Calculated properties

Compound  Theory  Remark  Linear thermal expansion coefficient parallel to the c axis at 300 K [×10⁻⁶ K⁻¹]
β-strontium cyanamide  PBEsol  doubtful: two programs disagree under PBEsol  -1.457